First-principles data

Task: estimate the HSE06 result for tetragonal HoAgTe2 (P-42_1m) (remark: 4f levels left out).
Answer: theoretical minimum direct energy gap 1.49 eV and theoretical band-gap energy (incl. SOC) 1.37 eV

Task: estimate the the study of doping limits (r²SCAN, against HSE06's band edges) result for sphalerite-type cadmium telluride.
Answer: p-type doping limit relative to the valence band maximum -0.24 eV, n-type pinning energy below the CBM -0.43 eV and lesser of the p-type doping limit above EV and the n-type doping limit below EC -0.43 eV

Task: estimate the r²SCAN result for the tetragonal KCuSn3 (101) surface (I4mm).
Answer: surface energy 0.47 J/m^2

Q: What does r²SCAN+rVV10 give for monoclinic lithium magnesium orthosilicate (Pc)?
A: The crystallographic density Dx is 2.67 g/cm^3, the energy relative to the most stable decomposition products is -18 meV per atom and the cohesive energy of the solid is 5.50 eV atom⁻¹.

Q: What does r²SCAN+rVV10 give for IrSb (P63/mmc)?
A: The particle elongation (Gibbs–Wulff construction) is 1.27, the equilibrium crystal shape (ECS) flatness is 1, the proportion of the equilibrium particle surface occupied by the dominant facet type is 33 %, the average surface energy γ_avg of the Wulff particle is 1.38 J/m^2, the formation energy of a 5 nm nanoparticle is -0.013 eV atom⁻¹ and the sphericity of the Wulff shape is 0.95.

Q: What does HSE06 with spin-orbit coupling where it matters, averaged at 300 K, over all directions give for cubic Ga7AlAs8 (F-43m)?
A: The avg. mh* at the HSE06 level is 0.40 m0.

Q: What does DD-RSH-CAM with spin-orbit coupling give for triclinic InSb2Se (P-1)?
A: The theoretical energy gap is 0.86 eV.

Q: What does the study of adsorption in BEEF-vdW (on RPBE's structures) give for the (112) surface of Li2Pd3Cu3 (Pmmm)?
A: The BEEF-vdW error estimate for E_ads(H) is 0.09 eV, the BEEF-vdW ensemble spread in ΔE_ads(CO) is 0.19 eV and the Bayesian error estimate (BEEF-vdW) for the difference in hydrogen and CO adsorption energies is 0.15 eV.

Task: estimate the G0W0@r²SCAN result for monoclinic ScSbS3 (P2_1/m).
Answer: theoretical G₀W₀ gap 1.70 eV

Task: estimate the r²SCAN result for monoclinic Ca2Pd2Sb (C2/c).
Answer: ΔHf -0.91 eV atom⁻¹

Task: estimate the r²SCAN result for tetragonal Ta3Mo3N4 (P4mm).
Answer: crystallographic density Dx 12.72 g/cm^3, energy relative to the most stable decomposition products 62 meV per atom, cohesive energy of the solid 6.85 eV atom⁻¹ and electronic DOS g(EF) 0.30 per eV per atom

Q: What does r²SCAN give for tetragonal Ca4ZnO5 (I4)?
A: The crystallographic density Dx is 3.90 g/cm^3, the energy relative to the most stable decomposition products is 61 meV per atom and the cohesive energy of the solid is 5.24 eV atom⁻¹.